Compound & Symmetry & Case & Functional & Mean strain normal to the load axis [%] \\
\hline
Pb2ZrSnO6 & P4mm, No. 99 & -2.4% uniaxial strain along [001] & GGA-PBEsol & 0.635 \\